Cu (space group Fm-3m), solute Pt on the (111) surface, unreconstructed, with the B step (close-packed, with a triangular microfacet), on the vicinal (332) surface with terraces 11.7 Å wide, one Pt per 7.6 Å of step, with Pt in place of a step-edge Cu atom | DFT (PBEsol) (remark: converged only to about 0.04 eV) | change in the work function from the clean surface's: 0.15 eV
aqueous [V(C2H5NO2)(OH)(H2O)4]²⁺, octahedral, triplet, ligand bound by 1 carboxyl O, protonated at amine N; ligand, in any protonation state: glycinate | B3LYP-D4/C-PCM with no outer waters | highest harmonic wavenumber: 3821 cm-1
a-SiO2 (4.1 OH/nm²), Cl atom (in Cl2Ge; bonded to Ge; one of 2 alike) of the adsorbed product of the step O-H* + O-GeCl3* → (O)2GeCl2* + HCl (earlier: GeCl4 binds at O-H and loses Cl as HCl), θ = 0.69 nm⁻² | r2SCAN on r2SCAN+rVV10 geometries (remark: one small patch, and a learned potential made the glass; the surface is metastable, as it has a lower form; the product may have lower forms) | Bader charge of Cl (ground state): -0.48 e | Bader charge of Cl (with the core hole, counting its charge): 0.17 e | adsorbate's gain of Bader electrons with the core hole (which overstates the charge transfer): 0.21
Hf-doped GaN (P63mc, 2.78% of Ga sites substituted, 1.2×10²¹ cm⁻³), periodic charge-neutral doping, pristine r2SCAN lattice constants, SOC not included | TASK on r2SCAN geometries (remark: the same calculation in HSE06 missed its lab check) | calculated change in the band gap on doping (between the host-like band edges): 0.036 eV
Pd2Si (space group P-62m), free-standing 1.24 nm diameter [0001] nanowire, 30 atoms per repeat, as Pd20Si10 | PBEsol on rescaled r2SCAN geometries | density of states at the Fermi level: 0.251 states/(eV atom)
4H-silicon carbide, (Mg(Si)–P(Si)) defect complex, 4H polytype, charge 0, spin 1/2, on the quasi-cubic site of Si and the quasi-cubic site of Si, about C1 symmetry, nucleus: P with 4 C at 1.74 to 1.84 Å, part of the defect, 3.79 Å from the atom with the most spin | r2SCAN on HSE06 geometries | net spin on the atom (in its Voronoi cell): 0.000 electrons
amorphous Al2O3 with 7.2 OH per nm², C atom (bonded to 2 H, C and S) of intact adsorbed HexSH, coverage 0.45 per nm² | PBEsol ΔSCF on r2SCAN+rVV10 geometries (remark: its lab check passed, but had no case like this; one small patch, and a learned potential made the glass; the surface is metastable, as it has a lower form) | core-level C 1s binding energy (from the vacuum level of the adsorbate-free surface, calibrated to one measured line): 290.94 eV
Ag substituting for Al at the Σ3 (111)[1-10] symmetric tilt grain boundary in CsCl-type NiAl, 3.52 solute atoms per nm² | r2SCAN + Landauer transport (remark: this method missed its lab check on pure metals' clean boundaries; may not be converged) | specific resistance added to the clean boundary's: 0.136 fΩ m² | specific resistance: 0.835 fΩ m² | mean electron reflection probability: 47.4 % | Landauer conductance per area: 0.5679 ×10¹⁵ S/m²
breaking of the Si-Ge bond in a cluster model of SiGe, Si(GeH3)(OH)2-GeH3, on reaction with F⁻ in the aqueous phase, associative attack at 1 molar etchant, with 2 more water molecules included explicitly | B3LYP-D4/C-PCM (remark: this method missed its lab check; ωB97M-V's barriers for Ge and SiGe are far above those from measured etch rates) | Gibbs energy rise at 25 °C (between the two points that set ωB97M-V's barrier): 37.2 kJ/mol
a shorted capacitor of polar (Pca21) HfO2 (001) between Mo(110) electrodes, 8 cation planes thick, bcc Mo strained to fit the film, abrupt single-domain model, polarization counted from cubic fluorite, with 1 O added for each outermost cation at its top interface, at the top electrode | PBEsol on r2SCAN+rVV10 geometries (remark: the same calculation in r2SCAN+rVV10 missed its lab check; includes any change in the interface's bonding) | change in the electron barrier on polarization switching (pointing away from the electrode minus toward it): 0.34 eV
SiO2 on (111) silicon, O atom (bonded to 2 Si at 1.62 to 1.66 Å with an angle of 135°; 3.5 Å from the defect's centre; 0.5 Å into the amorphous SiO2 from the interface) at a Si dangling bond (backed by three Si, a centre of the Pb family) (charge -1; 0.7 Å into the Si from the interface) in a stack | r2SCAN ΔSCF on HSE06 geometries (remark: atoms' shifts narrowly missed their lab check; one small model of the interface) | core-level O 1s binding-energy shift (relative to the mean line inside the amorphous SiO2 without the defect): -1.55 eV
Ni(EtCp)2/SiH3Cl thermal ALD of NiSi on Ni/Si-terminated NiSi(111), doses: 10 Pa for 2 s then 100 Pa for 10 s, with 5 s purges | a mean-field microkinetic model on optB88-vdW//rev-vdW-DF2 (worse than guessing on published processes) (remark: this model missed its lab check; growth from the precursor alone may be false; the model has no sink for the precursor's carbon, so any that stays limits growth; unlimited, CVD-like growth from an endless supply of gas, off the film's composition, with solid C favoured) | net Ni growth per cycle (300 °C): 0.25 atoms/nm² | net Si growth per cycle (300 °C): 0.028 atoms/nm² | net Ni growth per cycle (400 °C): 8.7 atoms/nm² | net Si growth per cycle (400 °C): 0.18 atoms/nm²
reaction Sc(MeCp)3(g) + Si2Cl6(g) → ScSi(s) + 1/2 MeCpH(g) + 5/2 cyclo[C(CH2)CHCHCHCH](g) + SiCl4(g) + 2 HCl(g), MeCpH: 1-methylcyclopentadiene | ωB97M-V with measured sublimation enthalpies and rev-vdW-DF2's formation energy of the solid (remark: this method missed its lab check) | reaction enthalpy at 298 K: 6.16 eV
monoclinic gallium oxide, (Be(Ga)–Ti(Ga)) defect complex, charge +1, spin 1/2, on the Ga site with 4 O at a mean 1.84 Å and the Ga site with 6 O at a mean 2.00 Å, about Cs symmetry, nucleus: Ga with 4 O at 1.82 to 1.86 Å, 3.24 Å from the atom with the most spin | r2SCAN on HSE06 geometries | quadrupole coupling eQVzz/h of ⁶⁹Ga: -16.0 MHz | net spin on the atom (in its Voronoi cell): -0.001 electrons
BeTe (beryllium telluride) (space group No. 216), fully relaxed (111)[-1-12] shear deformation | r2SCAN meta-GGA | volume change (at 21% shear strain): 0.5 % | volume change (at 24.5% shear strain): 0.9 % | volume change (at 28% shear strain): 1.5 % | volume change (at 29.8% shear strain): 2.2 % | volume change (at 30.6% shear strain): 2.6 % | volume change (at 31.5% shear strain): 3.5 %
a-In–Ga–Zn–O with cation ratio In:Ga:Zn = 1:2:1, Ga atom (bonded to 4 O at 1.80 to 1.85 Å), quenched structure 5, no defects | HSE06 on r2SCAN geometries (remark: such values missed their lab check; a learned potential made the glass; the sign means little, as η is near 1) | quadrupole coupling C_Q of ⁷¹Ga: 6.7 MHz
SiH2(NHtBu)2 adsorbed on bare TiN(111), ending in Ti, intact molecule, surface coverage 0.68 nm^-2 | vdW-DF2 (remark: the same calculation in r2SCAN+rVV10 missed its lab check; at best metastable, as a reacted form is lower in r2SCAN+rVV10) | adsorption energy (negative if bound): -2.38 eV
2H-tungsten diselenide, (Cl(Se)–O(Se)) defect complex, 2H polytype, lattice parameters from experiment, C3v defect in the +1 charge state | r2SCAN meta-GGA | mean distance from O to 3 W neighbours (for the defect's O): 2.058 Å | mean distance from Cl to 3 W neighbours (for the defect's Cl): 2.491 Å | net spin moment: 0 μB
gaseous Sb(OH), name: hydroxoantimony | G0W0@ωB97X-D3(BJ)//ωB97X-D3(BJ) (remark: not checked against measurements) | binding energy of occupied level 1 (counted from the highest, with levels of like energy grouped): 8.2 eV | binding energy of occupied level 2 (counted from the highest, with levels of like energy grouped): 8.6 eV | binding energy of occupied level 3 (counted from the highest, with levels of like energy grouped): 11.6 eV | binding energy of occupied level 4 (counted from the highest, with levels of like energy grouped): 11.7 eV | binding energy of occupied level 5 (counted from the highest, with levels of like energy grouped): 12.4 eV | binding energy of occupied level 6 (counted from the highest, with levels of like energy grouped): 12.5 eV
amorphous In-Ga-O with In:Ga = 1:2, Ga atom (bonded to 4 O; 3.59 Å from the defect) at an O vacancy (charge 0; the missing O was bonded to 2 In and 1 Ga; nearest metals In at 1.8 Å, Ga at 1.8 Å, In at 2.5 Å, Ga at 3.6 Å and Ga at 3.6 Å) | r2SCAN meta-GGA (remark: not checked against measurements; a learned potential made the glass; with the core hole its sign may differ) | initial-state Ga 1s binding-energy shift (relative to its element's mean in the defect-free film): 0.15 eV | initial-state Ga 1s binding-energy shift (relative to the same atom without the defect): 0.21 eV
gaseous Rh(allyl)3, name: tris(allyl)rhodium | binary-encounter-Bethe (BEB) theory on G0W0 levels//ωB97X-D3(BJ) (remark: not checked against measurements) | electron-impact ionization rate coefficient (Maxwellian electrons, kT = 2 eV): 1.8e-15 m³/s | electron-impact ionization rate coefficient (Maxwellian electrons, kT = 3 eV): 1.1e-14 m³/s | electron-impact ionization rate coefficient (Maxwellian electrons, kT = 5 eV): 5.7e-14 m³/s | electron-impact ionization rate coefficient (Maxwellian electrons, kT = 10 eV): 2.6e-13 m³/s
second intermediate along the pathway by which HF breaks the Si–O bond of Si(OSiH3)2(OH)-OH (a cluster representing SiO2) in water, 3 further explicit waters, etchant at 1 mol/L, associative path; at this point: adduct | ωB97M-V/SMD//B3LYP-D4 | Si-O Wiberg bond order (bond to the leaving group): 0.69 | intrinsic atomic orbital charge on the leaving O: -0.88 e
PtAl2 (platinum dialuminide) (space group No. 225), free-standing (100) nanofilm (thickness 3.15 nm), 21 atomic layers, Al-terminated on both sides, T = 300 K, transport along [011] | r2SCAN meta-GGA (remark: not checked against measurements) | ballistic conductance per width (Fermi level shifted by -0.2 eV): 32.9 G₀/nm | ballistic conductance per width (Fermi level shifted by -0.1 eV): 32.3 G₀/nm | ballistic conductance per width (Fermi level shifted by +0.1 eV): 31.2 G₀/nm | ballistic conductance per width (Fermi level shifted by +0.2 eV): 30.4 G₀/nm
rutile GeO2 (space group P42/mnm), Ni on Ge's site, net spin 1 μB at charge -1 and 2 μB at charge -2 | DD-r2SCAN | transition level above valence band (-1/-2): 2.42 eV | transition level below conduction band (-1/-2): 2.58 eV